Simulation summary

| Formula | Space group | Case | Method | Remark | Electronic DOS in a window of about ±0.4 eV centered on the Fermi energy [states/eV per atom] |
|---|---|---|---|---|---|
| WTiSn2Se8 | C2/m | +0.5% biaxial strain in the (001) plane | HLE17 | doubtful: the average over energy may be far from the value at the Fermi level itself, and can even change the other way | 0.511 |
| CoIrSb2O8 | P-1 | -1.5% biaxial strain in the (010) plane | LDA | - | 0.472 |